First-principles data

Within r²SCAN, tetragonal CsZr2As2N in I4/mmm is found to have a volume of 26 Å³/atom.

orthorhombic MgTa2O4 in Pnnm was studied in r²SCAN, where its volume equals 11 Å³/atom.

triclinic CdBiSb in P1 was studied in r²SCAN+rVV10, where its volume equals 29 Å³/atom.

CuAlSeS in I212121 was studied in HSE, where its volume equals 20 Å³/atom.

Within r²SCAN, orthorhombic Sc4Mg2HfTaAs8 in Cmmm is found to have a volume of 20 Å³/atom.

rhombohedral yttrium carbodiimide in R-3c was studied in r²SCAN, where its volume equals 16 Å³/atom.

Within r²SCAN, tetragonal Rh4Ga2Al3 in I4/mmm is found to have a volume of 14 Å³/atom.

tetragonal Ti2CuGa5 in P4/mmm was studied in r²SCAN, where its volume equals 15 Å³/atom.